Relaxed structures from a DFT study of Au on Sb's site in BiSbTe3 (P2/m)

They can include metastable forms and reference structures, such as a clean host or a free molecule. Learned potentials proposed many of the starting structures, and made any amorphous part.

A periodic cell (AuBi10Sb9Te30, charge -1, net moment 1 μB), relaxed in DD-RSH-CAM:
50
Lattice="-7.5259 8.6777 0.0044 5.0161 4.3389 10.3884 2.5098 8.6777 -10.3928" pbc="T T T"
Sb 1.27 10.88 -8.414
Bi -2.523 13.088 -8.323
Te 0.102 8.676 -6.693
Te 0.143 13.054 -6.747
Te 3.719 10.862 -6.639
Te -3.741 15.226 -6.556
Te -1.36 10.829 -3.872
Te -1.169 6.522 -3.778
Te -1.202 15.183 -3.773
Te -5.118 13.059 -3.71
Te 2.334 8.821 -3.505
Te 2.343 12.905 -3.532
Bi -2.502 8.71 -2.131
Bi -2.502 12.927 -2.116
Sb 1.275 6.552 -1.979
Sb -6.289 10.85 -2.017
Bi 4.983 13.004 -2.014
Sb 1.237 15.121 -2.015
Bi -2.517 17.317 -2.017
Au 1.155 10.834 -1.926
Te 0.113 12.857 -0.155
Te 0.055 8.768 -0.079
Te -0.002 4.32 -0.007
Te -3.753 6.511 0.009
Te -7.507 8.678 0.009
Te -3.75 10.84 -0.023
Te -3.762 15.173 0.013
Te 3.768 15.203 -0.003
Te 0.012 17.352 0.037
Te 3.869 10.846 0.097
Sb -1.208 6.566 1.927
Sb 6.25 10.867 1.928
Bi 2.514 4.34 2.012
Bi 2.514 8.647 2.026
Sb -1.211 10.845 1.966
Bi 2.527 13.029 2.03
Sb -1.191 15.184 2.008
Bi -5.042 8.671 2.055
Te -2.369 8.667 3.648
Te 1.207 6.482 3.749
Te 5.143 8.619 3.659
Te 1.225 10.845 3.741
Te -2.397 12.985 3.667
Te 1.207 15.189 3.773
Te 3.785 6.491 6.627
Te -0.085 8.692 6.691
Te -3.74 10.829 6.659
Te -0.142 13.006 6.696
Bi 2.515 8.68 8.342
Sb -1.282 10.815 8.393

A periodic cell (AuBi10Sb9Te30, charge -2), relaxed in DD-RSH-CAM:
50
Lattice="-7.5259 8.6777 0.0044 5.0161 4.3389 10.3884 2.5098 8.6777 -10.3928" pbc="T T T"
Sb 1.237 10.916 -8.335
Bi -2.521 13.068 -8.302
Te 0.092 8.667 -6.669
Te 0.082 13.014 -6.695
Te 3.709 10.875 -6.584
Te -3.773 15.199 -6.586
Te -1.462 10.847 -3.833
Te -1.207 6.547 -3.73
Te 2.49 8.53 -3.74
Te 2.468 13.193 -3.684
Te -1.186 15.186 -3.72
Te -5.127 13.037 -3.629
Au 1.195 10.843 -3.26
Sb 1.272 6.546 -1.997
Bi -2.486 8.71 -2.005
Bi -2.508 12.971 -2.022
Bi 4.975 13.021 -1.995
Sb 1.235 15.154 -1.967
Bi -2.532 17.339 -2.023
Sb -6.309 10.837 -1.924
Te 0.01 0.017 0.028
Te -0.015 4.345 0.05
Te 3.727 6.519 0.018
Te -3.76 10.867 0.037
Te 0.018 13.013 0.043
Te 3.774 15.198 0.029
Te -3.781 6.517 0.052
Te -0.019 8.694 0.053
Te 3.808 10.869 0.066
Te -0.017 17.368 0.053
Sb -1.191 6.642 1.913
Sb -1.185 15.111 1.898
Sb 6.19 10.83 1.955
Sb -1.218 10.858 1.985
Bi 2.509 4.373 2.066
Bi -5.064 8.68 2.087
Bi 2.547 8.713 2.078
Bi 2.509 13.042 2.063
Te -2.391 8.694 3.686
Te 5.111 8.698 3.695
Te -2.401 13.008 3.689
Te 1.129 15.181 3.744
Te 1.226 6.559 3.754
Te 1.199 10.867 3.785
Te 3.809 6.522 6.678
Te -3.742 10.851 6.67
Te -0.105 8.703 6.768
Te -0.136 13.023 6.785
Bi 2.518 8.693 8.394
Sb -1.306 10.85 8.465

A periodic cell (AuBi10Sb9Te30, charge +1, net moment 1 μB), relaxed in DD-RSH-CAM:
50
Lattice="-7.5259 8.6777 0.0044 5.0161 4.3389 10.3884 2.5098 8.6777 -10.3928" pbc="T T T"
Bi -2.504 12.987 -8.389
Sb 1.21 10.89 -8.336
Te 0.044 8.648 -6.709
Te -3.887 15.186 -6.667
Te 3.689 10.863 -6.632
Te -0.017 12.89 -6.631
Te 2.519 13.211 -3.865
Te -1.179 6.521 -3.765
Te -1.217 15.169 -3.818
Te -5.079 13.051 -3.696
Te 2.299 8.838 -3.462
Te -0.926 10.842 -3.506
Bi 4.995 13.046 -2.168
Sb 1.314 15.18 -2.178
Sb 1.24 6.489 -1.951
Bi -2.484 8.676 -2.022
Sb -6.257 10.865 -2.034
Bi -2.45 13.032 -2.034
Bi -2.472 17.334 -2.03
Au 1.277 10.83 -1.84
Te 3.533 10.828 -0.208
Te 0.149 12.788 -0.218
Te -0.028 4.317 0.021
Te -3.778 6.5 0.017
Te -3.76 10.848 0.001
Te 7.491 13.008 -0.023
Te -3.766 15.165 -0.007
Te 3.738 15.201 -0.01
Te -0.001 17.38 -0.007
Te -0.083 8.539 0.138
Sb -1.261 6.524 1.991
Bi 2.484 8.65 2.047
Bi -5.05 8.718 2.007
Sb -1.231 10.829 1.963
Sb 6.332 10.876 1.967
Bi 2.507 13.001 2.007
Bi 2.467 4.369 2.052
Sb -1.259 15.183 2.076
Te 5.131 8.615 3.686
Te -2.443 8.673 3.66
Te 1.218 10.827 3.739
Te -2.417 12.987 3.687
Te 1.185 15.148 3.717
Te 1.201 6.505 3.79
Te 3.848 6.549 6.576
Te -3.729 10.853 6.622
Te -0.085 8.761 6.663
Te -0.06 13.065 6.716
Bi 2.525 8.673 8.306
Sb -1.301 10.863 8.435
